First-principles data

Crystal & System & Method & Remark & Result \\
\hline
non-crystalline InGaZnO$_4$ & O atom (bonded to 3 In; 3.20 Å from the defect) at an O vacancy (charge +2; the missing O was bonded to 2 In and 1 Ga; nearest metals In at 2.3 Å, Ga at 2.9 Å, In at 3.0 Å, Ga at 3.7 Å and Ga at 3.8 Å) & HSE06 on r²SCAN geometries & such values missed their lab check; a learned potential made the glass; the sign means little, as η is near 1 & ¹⁷O quadrupole coupling constant (C_Q) 4.52 MHz \\
amorphous oxide with a metal composition of In:Ga:Zn = 10:1:1 & O atom (bonded to 4 In; 3.16 Å from the defect) at an O vacancy (charge +2; the missing O was bonded to 4 In; nearest metals In at 2.3 Å, In at 2.4 Å, In at 2.4 Å, In at 2.8 Å and In at 3.4 Å) & r²SCAN & such values missed their lab check; a learned potential made the glass & ¹⁷O quadrupole coupling constant (C_Q) -0.79 MHz; electric-field-gradient (EFG) asymmetry η 0.37 \\
amorphous oxide with a metal composition of In:Ga:Zn = 5:1:6 & O atom (bonded to 1 In and 3 Zn; 3.60 Å from the defect) at interstitial H (charge -1; as a hydroxyl; nearest metals Zn at 2.4 Å, Zn at 2.5 Å, Zn at 2.5 Å, Ga at 2.7 Å and In at 2.8 Å) & r²SCAN & such values missed their lab check; a learned potential made the glass; it may ionize in a larger cell; metals trap two of the electrons, and in HSE06 such forms are almost never as stable as charge +1; includes a lasting rearrangement of the glass & ¹⁷O quadrupole coupling constant (C_Q) 1.68 MHz; electric-field-gradient (EFG) asymmetry η 0.27 \\
amorphous oxide with a metal composition of In:Ga:Zn = 3:2:1 & O atom (neighbours In at 2.19 Å (which has 6 O), In at 2.19 Å (5 O), In at 2.23 Å (5 O), In at 2.50 Å (6 O), In at 2.54 Å (5 O); 2.64 Å from the defect) at interstitial H (charge -1; as H on metal; nearest metals In at 1.7 Å, In at 2.0 Å, Ga at 2.6 Å, Ga at 2.7 Å and Ga at 3.5 Å) & LAK on r²SCAN geometries & such values missed their lab check; a learned potential made the glass; usually not the lowest form at this charge & ¹⁷O quadrupole coupling constant (C_Q) 2.74 MHz; electric-field-gradient (EFG) asymmetry η 0.15 \\